## a-SiSrON (26.2 at.% Si, 16.1 at.% Sr, 36.4 at.% O and 21.4 at.% N)
r2SCAN+rVV10 results
remark: a learned potential made the glass; this method failed its lab check; its conductivities tend to be low
Allen-Feldman thermal conductivity (100 K): 0.360 W/(m K)
Allen-Feldman thermal conductivity (150 K): 0.486 W/(m K)
Allen-Feldman thermal conductivity (200 K): 0.575 W/(m K)
Allen-Feldman thermal conductivity (250 K): 0.639 W/(m K)
Allen-Feldman thermal conductivity (400 K): 0.751 W/(m K)
Allen-Feldman thermal conductivity (500 K): 0.790 W/(m K)

## amorphous Ti58Nb19Al14La9 oxide
r2SCAN+rVV10 results
remark: a learned potential made the glass; this method failed its lab check; its conductivities tend to be low
Allen-Feldman thermal conductivity (600 K): 1.27 W/(m K)

## amorphous hafnium silicon zirconium aluminum oxide (Hf$_{0.48}$Si$_{0.25}$Zr$_{0.17}$Al$_{0.1}$O$_{1.95}$)
r2SCAN+rVV10 results
remark: a learned potential made the glass; this method failed its lab check; its conductivities tend to be low
Allen-Feldman thermal conductivity (100 K): 0.358 W/(m K)
Allen-Feldman thermal conductivity (150 K): 0.493 W/(m K)
Allen-Feldman thermal conductivity (200 K): 0.594 W/(m K)
Allen-Feldman thermal conductivity (250 K): 0.669 W/(m K)
Allen-Feldman thermal conductivity (400 K): 0.795 W/(m K)
Allen-Feldman thermal conductivity (500 K): 0.837 W/(m K)

## a-SiN$_{0.053}$ (density 2.297 g/cm³)
r2SCAN+rVV10 results
remark: a learned potential made the glass; this method failed its lab check; its conductivities tend to be low
Allen-Feldman thermal conductivity (600 K): 0.843 W/(m K)

## amorphous tin indium tungsten oxide (Sn$_{0.47}$In$_{0.44}$W$_{0.09}$O$_{1.87}$)
r2SCAN+rVV10 results
remark: a learned potential made the glass; this method failed its lab check; its conductivities tend to be low
Allen-Feldman thermal conductivity (600 K): 0.850 W/(m K)

## a-SiAlON (39.7 at.% Si, 3 at.% Al, 4 at.% O and 53.3 at.% N)
r2SCAN+rVV10 results
remark: a learned potential made the glass; this method failed its lab check; its conductivities tend to be low
Allen-Feldman thermal conductivity (100 K): 0.506 W/(m K)
Allen-Feldman thermal conductivity (150 K): 0.837 W/(m K)
Allen-Feldman thermal conductivity (200 K): 1.10 W/(m K)
Allen-Feldman thermal conductivity (250 K): 1.30 W/(m K)
Allen-Feldman thermal conductivity (400 K): 1.65 W/(m K)
Allen-Feldman thermal conductivity (500 K): 1.77 W/(m K)

## a-Si–Ca–Y–O (25.9 at.% Si, 6.1 at.% Ca, 4 at.% Y and 64 at.% O)
r2SCAN+rVV10 results
remark: a learned potential made the glass; this method failed its lab check; its conductivities tend to be low
Allen-Feldman thermal conductivity (600 K): 0.930 W/(m K)

## a-S-Te-Ge (47 at.% Te and 5 at.% Ge, balance S)
r2SCAN+rVV10 results
remark: a learned potential made the glass; this method failed its lab check; its conductivities tend to be low
Allen-Feldman thermal conductivity (100 K): 0.136 W/(m K)
Allen-Feldman thermal conductivity (150 K): 0.144 W/(m K)
Allen-Feldman thermal conductivity (200 K): 0.147 W/(m K)
Allen-Feldman thermal conductivity (250 K): 0.148 W/(m K)
Allen-Feldman thermal conductivity (400 K): 0.150 W/(m K)
Allen-Feldman thermal conductivity (500 K): 0.151 W/(m K)

## a-Se-Sb (29 at.% Sb, balance Se)
r2SCAN+rVV10 results
remark: a learned potential made the glass; this method failed its lab check; its conductivities tend to be low
Allen-Feldman thermal conductivity (600 K): 0.153 W/(m K)

## a-SiAlON (26.4 at.% Si, 9.3 at.% Al, 59.1 at.% O and 5.1 at.% N)
r2SCAN+rVV10 results
remark: a learned potential made the glass; this method failed its lab check; its conductivities tend to be low
Allen-Feldman thermal conductivity (600 K): 1.13 W/(m K)

## amorphous zirconium barium titanium oxide (Zr$_{0.65}$Ba$_{0.19}$Ti$_{0.16}$O$_{1.81}$)
r2SCAN+rVV10 results
remark: a learned potential made the glass; this method failed its lab check; its conductivities tend to be low
Allen-Feldman thermal conductivity (100 K): 0.411 W/(m K)
Allen-Feldman thermal conductivity (150 K): 0.571 W/(m K)
Allen-Feldman thermal conductivity (200 K): 0.686 W/(m K)
Allen-Feldman thermal conductivity (250 K): 0.767 W/(m K)
Allen-Feldman thermal conductivity (400 K): 0.893 W/(m K)
Allen-Feldman thermal conductivity (500 K): 0.931 W/(m K)

## a-Te-Se-Ge (7 at.% Se and 5 at.% Ge, balance Te)
r2SCAN+rVV10 results
remark: a learned potential made the glass; this method failed its lab check; its conductivities tend to be low
Allen-Feldman thermal conductivity (600 K): 0.147 W/(m K)

## a-ITZO (In:Zn:Sn = 75:19:6)
r2SCAN+rVV10 results
remark: a learned potential made the glass; this method failed its lab check; its conductivities tend to be low
Allen-Feldman thermal conductivity (600 K): 0.896 W/(m K)

## amorphous Ge-doped SnO$_2$ (22 cation % Ge)
r2SCAN+rVV10 results
remark: a learned potential made the glass; this method failed its lab check; its conductivities tend to be low
Allen-Feldman thermal conductivity (600 K): 0.869 W/(m K)

## amorphous aluminum tantalum oxide (Al$_{0.72}$Ta$_{0.28}$O$_{1.78}$)
r2SCAN+rVV10 results
remark: a learned potential made the glass; this method failed its lab check; its conductivities tend to be low
Allen-Feldman thermal conductivity (600 K): 1.14 W/(m K)

## an amorphous solid of 62.5% Si3N4, 37.5% AlN by moles
r2SCAN+rVV10 results
remark: a learned potential made the glass; this method failed its lab check; its conductivities tend to be low
Allen-Feldman thermal conductivity (100 K): 0.521 W/(m K)
Allen-Feldman thermal conductivity (150 K): 0.868 W/(m K)
Allen-Feldman thermal conductivity (200 K): 1.14 W/(m K)
Allen-Feldman thermal conductivity (250 K): 1.34 W/(m K)
Allen-Feldman thermal conductivity (400 K): 1.70 W/(m K)
Allen-Feldman thermal conductivity (500 K): 1.82 W/(m K)

## a-Se-Te-Ge (27 at.% Te and 25 at.% Ge, balance Se)
r2SCAN+rVV10 results
remark: a learned potential made the glass; this method failed its lab check; its conductivities tend to be low
Allen-Feldman thermal conductivity (600 K): 0.122 W/(m K)

## a-Hf–La–Zr–O–N (20.6 at.% Hf, 14.9 at.% La, 4.8 at.% Zr, 32.2 at.% O and 27.4 at.% N)
r2SCAN+rVV10 results
remark: a learned potential made the glass; this method failed its lab check; its conductivities tend to be low
Allen-Feldman thermal conductivity (600 K): 0.848 W/(m K)

## a-HfLaON (30.7 at.% Hf, 3.8 at.% La, 62.2 at.% O and 3.3 at.% N)
r2SCAN+rVV10 results
remark: a learned potential made the glass; this method failed its lab check; its conductivities tend to be low
Allen-Feldman thermal conductivity (100 K): 0.411 W/(m K)
Allen-Feldman thermal conductivity (150 K): 0.561 W/(m K)
Allen-Feldman thermal conductivity (200 K): 0.676 W/(m K)
Allen-Feldman thermal conductivity (250 K): 0.760 W/(m K)
Allen-Feldman thermal conductivity (400 K): 0.894 W/(m K)
Allen-Feldman thermal conductivity (500 K): 0.935 W/(m K)

## a-Ge-As-Te (33 at.% As and 32 at.% Te, balance Ge)
r2SCAN+rVV10 results
remark: a learned potential made the glass; this method failed its lab check; its conductivities tend to be low
Allen-Feldman thermal conductivity (600 K): 0.169 W/(m K)

## amorphous silicon aluminum germanium oxide (Si$_{0.54}$Al$_{0.28}$Ge$_{0.18}$O$_{1.86}$)
r2SCAN+rVV10 results
remark: a learned potential made the glass; this method failed its lab check; its conductivities tend to be low
Allen-Feldman thermal conductivity (100 K): 0.433 W/(m K)
Allen-Feldman thermal conductivity (150 K): 0.591 W/(m K)
Allen-Feldman thermal conductivity (200 K): 0.699 W/(m K)
Allen-Feldman thermal conductivity (250 K): 0.775 W/(m K)
Allen-Feldman thermal conductivity (400 K): 0.910 W/(m K)
Allen-Feldman thermal conductivity (500 K): 0.959 W/(m K)

## amorphous aluminum hafnium oxide (Al$_{0.52}$Hf$_{0.48}$O$_{1.74}$)
r2SCAN+rVV10 results
remark: a learned potential made the glass; this method failed its lab check; its conductivities tend to be low
Allen-Feldman thermal conductivity (100 K): 0.371 W/(m K)
Allen-Feldman thermal conductivity (150 K): 0.552 W/(m K)
Allen-Feldman thermal conductivity (200 K): 0.699 W/(m K)
Allen-Feldman thermal conductivity (250 K): 0.810 W/(m K)
Allen-Feldman thermal conductivity (400 K): 1.00 W/(m K)
Allen-Feldman thermal conductivity (500 K): 1.06 W/(m K)

## a-Se-As (47 at.% As, balance Se)
r2SCAN+rVV10 results
remark: a learned potential made the glass; this method failed its lab check; its conductivities tend to be low
Allen-Feldman thermal conductivity (600 K): 0.152 W/(m K)

## a-Te-Ge-S (19 at.% Ge and 7 at.% S, balance Te)
r2SCAN+rVV10 results
remark: a learned potential made the glass; this method failed its lab check; its conductivities tend to be low
Allen-Feldman thermal conductivity (100 K): 0.116 W/(m K)
Allen-Feldman thermal conductivity (150 K): 0.120 W/(m K)
Allen-Feldman thermal conductivity (200 K): 0.121 W/(m K)
Allen-Feldman thermal conductivity (250 K): 0.122 W/(m K)
Allen-Feldman thermal conductivity (400 K): 0.123 W/(m K)
Allen-Feldman thermal conductivity (500 K): 0.123 W/(m K)